{"compound": "amorphous Ga-Zn oxide (Ga:Zn = 2:1)", "system": "O atom (bonded to 3 Ga; 3.07 Å from the defect) at an O vacancy (charge +2; the missing O was bonded to 2 Ga and 1 Zn; nearest metals Zn at 2.6 Å, Zn at 3.0 Å, Ga at 3.1 Å, Ga at 3.2 Å and Ga at 3.6 Å)", "method": "r2SCAN", "remark": "not checked against measurements; a learned potential made the glass; without the cell's charged background, about 0.2 eV higher per unit of positive charge; with the core hole its sign may differ", "initial-state contribution to the O 1s binding energy shift from the average over O atoms in the defect-free film [eV]": 0.82, "initial-state O 1s core-level binding energy shift relative to the same atom in the defect-free structure [eV]": 0.44}
{"compound": "amorphous In-Ga-Zn oxide (In:Ga:Zn = 5:1:6)", "system": "O atom (bonded to 2 In and 2 Zn; 3.53 Å from the defect) at an O vacancy holding two H (charge +2; as one H on metal and a hydroxyl; the missing O was bonded to 4 Zn; nearest metals Zn at 1.9 Å, Zn at 1.9 Å, Zn at 2.0 Å, Zn at 2.0 Å and Ga at 3.6 Å)", "method": "r2SCAN", "remark": "not checked against measurements; a learned potential made the glass; without the cell's charged background, about 0.2 eV higher per unit of positive charge; with the core hole its sign may differ", "initial-state contribution to the O 1s binding energy shift from the average over O atoms in the defect-free film [eV]": 0.17, "initial-state O 1s core-level binding energy shift relative to the same atom in the defect-free structure [eV]": 0.32}
{"compound": "amorphous In-Ga oxide (In:Ga = 2:1)", "system": "O atom (bonded to 4 In; 3.73 Å from the defect) at interstitial H (charge -1; as a hydroxyl; nearest metals In at 2.4 Å, In at 2.5 Å, In at 2.5 Å, In at 2.6 Å and Ga at 3.0 Å)", "method": "r2SCAN", "remark": "not checked against measurements; a learned potential made the glass; metals trap two of the electrons, and in HSE06 such forms are almost never as stable as charge +1; includes a lasting rearrangement of the glass; without the cell's charged background, about 0.2 eV higher per unit of positive charge; with the core hole its sign may differ", "initial-state contribution to the O 1s binding energy shift from the average over O atoms in the defect-free film [eV]": 0.00, "initial-state O 1s core-level binding energy shift relative to the same atom in the defect-free structure [eV]": 0.23}
{"compound": "amorphous 2:1:3 indium-gallium-zinc oxide", "system": "O atom (neighbours Zn at 1.93 Å (which has 4 O), Zn at 1.95 Å (4 O), Zn at 2.00 Å (4 O), In at 2.22 Å (5 O)), pristine, quenched model 5", "method": "r2SCAN", "remark": "not checked against measurements; a learned potential made the glass", "initial-state contribution to the O 1s binding energy shift from the average over O atoms in the defect-free film [eV]": -0.16}
{"compound": "amorphous Ga-Zn-O with Ga:Zn = 1:2", "system": "O atom (bonded to 1 Ga and 2 Zn; 3.88 Å from the defect) at interstitial H (charge -1; as a hydroxyl; nearest metals Zn at 2.4 Å, Zn at 2.4 Å, Ga at 2.5 Å, Zn at 2.9 Å and Zn at 3.1 Å)", "method": "r2SCAN", "remark": "not checked against measurements; a learned potential made the glass; metals trap two of the electrons, and in HSE06 such forms are almost never as stable as charge +1; includes a lasting rearrangement of the glass; without the cell's charged background, about 0.2 eV higher per unit of positive charge; with the core hole its sign may differ", "initial-state contribution to the O 1s binding energy shift from the average over O atoms in the defect-free film [eV]": 0.00, "initial-state O 1s core-level binding energy shift relative to the same atom in the defect-free structure [eV]": 0.08}
{"compound": "amorphous 10:1:1 indium-gallium-zinc oxide", "system": "O atom (bonded to 2 In, 1 Ga and 1 Zn; 3.01 Å from the defect) at an O vacancy holding one H (charge +1; as H on metal; the missing O was bonded to 2 In and 1 Ga; nearest metals Ga at 2.0 Å, In at 2.3 Å, In at 2.7 Å, Zn at 3.7 Å and Ga at 3.8 Å)", "method": "r2SCAN", "remark": "not checked against measurements; a learned potential made the glass; without the cell's charged background, about 0.2 eV higher per unit of positive charge; with the core hole its sign may differ", "initial-state contribution to the O 1s binding energy shift from the average over O atoms in the defect-free film [eV]": 1.09, "initial-state O 1s core-level binding energy shift relative to the same atom in the defect-free structure [eV]": 0.10}
{"compound": "amorphous 1:2:1 indium-gallium-zinc oxide", "system": "O atom (bonded to 1 In, 2 Ga and 1 Zn; 2.51 Å from the defect) at interstitial H (charge +1; as a hydroxyl; nearest metals Ga at 2.4 Å, Ga at 2.5 Å, Zn at 2.9 Å, In at 3.1 Å and Ga at 3.2 Å)", "method": "r2SCAN", "remark": "not checked against measurements; a learned potential made the glass; without the cell's charged background, about 0.2 eV higher per unit of positive charge; with the core hole its sign may differ", "initial-state contribution to the O 1s binding energy shift from the average over O atoms in the defect-free film [eV]": 0.50, "initial-state O 1s core-level binding energy shift relative to the same atom in the defect-free structure [eV]": -0.11}
{"compound": "amorphous InGaZnO4 cooled from the melt at 270 K/ps", "system": "O atom (bonded to 1 In and 3 Zn; 3.70 Å from the defect) at an O vacancy with one H 4.0 Å away (charge -1; as H on metal; the missing O was bonded to 2 In and 1 Ga; the metals nearest to the vacant site are Zn at 1.7 Å, In at 2.0 Å, In at 2.5 Å, Zn at 3.0 Å and Ga at 3.5 Å)", "method": "r2SCAN", "remark": "not checked against measurements; a learned potential made the glass; it may ionize in a larger cell; metals trap two of the electrons, and in HSE06 such forms are almost never as stable as charge +1; without the cell's charged background, about 0.2 eV higher per unit of positive charge; with the core hole its sign may differ", "initial-state contribution to the O 1s binding energy shift from the average over O atoms in the defect-free film [eV]": -0.08, "initial-state O 1s core-level binding energy shift relative to the same atom in the defect-free structure [eV]": -0.48}
{"compound": "amorphous 1:3:2 indium-gallium-zinc oxide", "system": "O atom (bonded to 1 Ga and 2 Zn; 3.27 Å from the defect) at an O vacancy with one H 2.1 Å away (charge -1; as H on metal; the missing O was bonded to 1 In, 1 Ga and 1 Zn; the metals nearest to the vacant site are Zn at 1.5 Å, Ga at 1.6 Å, In at 2.4 Å, Ga at 3.1 Å and Zn at 3.3 Å)", "method": "r2SCAN", "remark": "not checked against measurements; a learned potential made the glass; the structure isn't a minimum in HSE06; metals trap two of the electrons, and in HSE06 such forms are almost never as stable as charge +1; without the cell's charged background, about 0.2 eV higher per unit of positive charge; with the core hole its sign may differ", "initial-state contribution to the O 1s binding energy shift from the average over O atoms in the defect-free film [eV]": -0.21, "initial-state O 1s core-level binding energy shift relative to the same atom in the defect-free structure [eV]": -0.02}
{"compound": "amorphous Ga-Zn oxide (Ga:Zn = 1:1)", "system": "O atom (neighbours Ga at 1.86 Å (which has 3 O), Ga at 1.91 Å (4 O), Zn at 1.98 Å (4 O); 2.84 Å from the defect) at an O vacancy holding one H (charge -1; as H on metal; the missing O was bonded to 1 Ga and 3 Zn; nearest metals Ga at 1.8 Å, Zn at 2.6 Å, Zn at 2.6 Å, Zn at 2.7 Å and Ga at 2.8 Å)", "method": "r2SCAN", "remark": "not checked against measurements; a learned potential made the glass; metals trap two of the electrons; includes a lasting rearrangement of the glass; without the cell's charged background, about 0.2 eV higher per unit of positive charge; with the core hole its sign may differ", "initial-state contribution to the O 1s binding energy shift from the average over O atoms in the defect-free film [eV]": 0.38, "initial-state O 1s core-level binding energy shift relative to the same atom in the defect-free structure [eV]": 0.59}
{"compound": "amorphous In-Zn-O with In:Zn = 2:1", "system": "O atom (neighbours Zn at 1.97 Å (which has 4 O), In at 2.02 Å (5 O), Zn at 2.04 Å (5 O); 3.74 Å from the defect) at an O vacancy (charge 0; the missing O was bonded to 1 In and 3 Zn; nearest metals Zn at 1.9 Å, In at 2.2 Å, Zn at 2.3 Å, Zn at 2.3 Å and In at 3.3 Å)", "method": "r2SCAN", "remark": "not checked against measurements; a learned potential made the glass; includes a lasting rearrangement of the glass; with the core hole its sign may differ", "initial-state contribution to the O 1s binding energy shift from the average over O atoms in the defect-free film [eV]": -0.04, "initial-state O 1s core-level binding energy shift relative to the same atom in the defect-free structure [eV]": 0.36}
{"compound": "amorphous 1:4:1 indium-gallium-zinc oxide", "system": "O atom (bonded to 1 In and 2 Ga; 2.92 Å from the defect) at an O vacancy holding one H (charge +1; as H on metal; the missing O was bonded to 1 In, 1 Ga and 1 Zn; nearest metals Ga at 1.9 Å, In at 2.2 Å, Zn at 2.2 Å, Ga at 3.4 Å and Ga at 3.6 Å)", "method": "r2SCAN", "remark": "not checked against measurements; a learned potential made the glass; without the cell's charged background, about 0.2 eV higher per unit of positive charge; with the core hole its sign may differ", "initial-state contribution to the O 1s binding energy shift from the average over O atoms in the defect-free film [eV]": 0.55, "initial-state O 1s core-level binding energy shift relative to the same atom in the defect-free structure [eV]": 0.36}